Simulation summary

crystal & case & theory & remark & ε(0/+) − E$_{v}$ [eV] \\
\hline
zinc-blende AlAs & Ru$_\text{Al}$ & G0W0@r2SCAN + r2SCAN relaxation energies & less sure for a partly filled d or f shell; not converged with the cell's size; not checked against measurements & 1.14 \\